crystal & symmetry & method & heat of formation [eV/atom] \\
\hline
Sc$_{4}$ZnP$_{4}$S & R3m & MACE-MPA-0 (machine-learned potential) & -0.94 \\